DFT results

| Crystal | Space group | Theory | Remark | Directional harmonic mean hole mass ⟨1/m$_h$*⟩⁻¹ [mₑ] |
|---|---|---|---|---|
| BN | P-6m2 | rev-vdW-DF2 | doubtful | 0.922 |